First-principles data

3C-SiC in F-43m, V on Si's site, charge +1; GGA-PBEsol (remark: from a small supercell, whose images affect the defect strongly); onsite force constant Φii of the vanadium atom along any direction 27.1 eV/Å²